First-principles data

We ran r2SCAN ΔSCF on r2SCAN+rVV10 geometries on a surface Ru atom (bonded to 9 Ru, and to Al of the adsorbate; level with the adsorbate-free surface's top heavy atom; one of 3 alike) beside reacted AlMe3 (split into CH3Al (on Ru) and 2 × CH3 (on Ru)) on bare (0001)-oriented ruthenium surface (coverage 0.99 per nm²) (remark: its lab check passed, but had no case like this; other products may be lower) and found that its Ru 3d5/2 binding energy (referenced to the Fermi level, calibrated to one measured line) is 279.60 eV, its ruthenium 3d5/2 core-electron binding energy shift (ΔCEBE) from the same level in the substrate is -0.39 eV, its initial-state Ru 3d5/2 chemical shift referenced to the substrate signal is -0.36 eV and its final-state contribution to the Ru 3d5/2 core-level shift relative to the substrate peak is -0.03 eV.